Calculated properties

## LiO6W2 [Fm-3m, No. 225]
PET-OMAD-S (machine-learned potential) results
remark: without LO-TO splitting
highest Γ-point phonon frequency: 994 1/cm

## Hf2S10SnZr2 [R-3m, No. 166]
MACE-MPA-0 (machine-learned potential) results
remark: without LO-TO splitting
highest Γ-point phonon frequency: 305 1/cm

## BiK2O6Ta [Fm-3m, No. 225]
PBE results
remark: without LO-TO splitting
highest Γ-point phonon frequency: 785 1/cm

## ordered Sn0.5Si0.5O2 [Cmmm, No. 65], (100) in-plane biaxial strain of -3%
PBEsol results
remark: without LO-TO splitting
highest Γ-point phonon frequency: 898 1/cm